DFT results

At the HSE level, w-BN (-1% equibiaxial strain in (11-20)) shows a calculated band-gap energy of 6.60 eV. As measured, unstrained BN (phase not stated) has a band gap of 6.4 eV (300 K, indirect). At the GGA-PBEsol level, cubic cesium sodium scandium hydride Cs2NaScH6 (space group Fm-3m) shows an average electron effective mass of 0.83 m_0.